DFT results

AgNCO (space group Cmcm, no. 63) by rVV10 → lowest ω_opt(Γ) (< 0 if imaginary) 22.72 cm-1
Si2SeS3 (space group C2) by PET-OMAD-S (machine-learned potential) → average volume per atom 22.8 A^3/atom
InGaAl3P5 (space group Imm2, no. 44), -0.5% equibiaxial strain in (001) by r²SCAN → strain-induced change in total energy 0.442 meV/atom, ⟨σ_∥⟩ (tension positive) -0.664 GPa
Y6In2GaP3 (space group C2/m, no. 12) by N12 → formation energy per atom -0.97 eV/atom
Ag4Al3 (space group Immm, no. 71), +1% equibiaxial strain in (001) by BEEF-vdW → computed energy gap 0.00 eV
BaInFeF6 (space group P3m1, no. 156) by r²SCAN → magnetization M 0.56 Bohr magnetons per atom
La3Zn2Sn (space group P4/mmm, no. 123), cell parameters taken from La3Zn2Al by r²SCAN → average DOS within approximately ±0.2 eV of the Fermi level 0.850 states/eV per atom, Drude ħω_p (rms average over x, y and z) 3.631 eV, ab-plane unscreened plasma frequency 3.792 eV, intraband plasma frequency ω_p (E ∥ c) 3.285 eV, ⟨ρλ⟩ (orientational average) 17.94 10⁻¹⁶ Ω m², in-plane ρλ product 17.04 10⁻¹⁶ Ω m²
ZrRhP (space group F-43m, no. 216) by MS0 → formation energy per atom -1.08 eV/atom